Calculated properties

rev-vdW-DF2 run on substitutional Sb at a top-layer Al site of the Al-terminated Al3Ti(110) surface finished: height of Sb above the clean surface's top atoms = 0.26 Å, displacement of Sb from the lattice site = 0.26 Å, distance from Sb to the nearest Al = 2.83 Å, distance from Sb to the nearest Ti = 2.95 Å, Bader charge of Sb = -1.16 e, largest displacement of a host atom = 0.13 Å
rev-vdW-DF2 run on one Sb atom filling a single Rh vacancy 4.3 Å beneath the Al/Rh-terminated (110) facet of RhAl finished: height of Sb above the clean surface's top atoms = -4.15 Å, displacement of Sb from the lattice site = 0.19 Å, distance from Sb to the nearest Al = 2.73 Å, distance from Sb to the nearest Rh = 2.82 Å, Bader charge of Sb = -0.63 e, largest displacement of a host atom = 0.32 Å
rev-vdW-DF2 run on substitutional Sb at the Si site 1.4 Å below the Si-terminated (011) surface of MnP-type RhSi, axes b < a < c, Sb relaxes off the site finished: height of Sb above the clean surface's top atoms = 0.84 Å, displacement of Sb from the lattice site = 2.22 Å, distance from Sb to the nearest Rh = 2.64 Å, distance from Sb to the nearest Si = 2.71 Å, Bader charge of Sb = 0.30 e, largest displacement of a host atom = 0.98 Å